First-principles data

NiAlO(AsO4) (P-1) | r2SCAN+U | volume per atom: 10.3 Å³ per atom